| Formula | Space group | Theory | Result |
|---|---|---|---|
| RbCuS | #62 | r²SCAN+rVV10 | quadrupole coupling size (Cu) 50.4 MHz; highest NQR line (Cu) 25.2 MHz; field gradient Vzz (S) -4.96 ×10²¹ V/m²; field gradient's asymmetry (S) 0.40; quadrupole coupling size (S) 8.32 MHz; highest NQR line (S) 4.27 MHz |
| La$_{2}$CoO$_{5}$ | #1 | r²SCAN+U | volume 15.3 Å³/atom |